First-principles data

Compound & Symmetry & System & Theory & Remark & Result \\
\hline
Ti$_2$Sn & P6$_3$/mmc & (11$\bar{2}$0)-oriented surface, 9.4 Å film & PET-OMAD-S (machine-learned potential) & - & specific surface energy 1.48 J/m^2 \\
L1₂-ordered AgPt$_3$ & - & (111)-oriented surface, 9.1 Å film & DFT (PBE) & doubtful: it includes the strain energy of another functional's geometry & specific surface energy 1.19 J/m^2 \\
Ga$_2$ScAl$_3$B$_2$N$_8$ & Cm & - & MACE-MPA-0 (machine-learned potential) & - & formation enthalpy -0.98 eV atom⁻¹ \\
MoAsI & R3m & 2D slab, 1 layer & PBE+D3(BJ) & - & cleavage energy 1.01 J/m^2 \\